r2SCAN run on Ga₂InZr (No. 123) finished: E_f = -0.38 eV atom⁻¹
HSE06 run on PaH2Cl2 (R-3m) finished: maximum absolute local magnetic moment on Pa (atomic-sphere integration) = 0.70 μB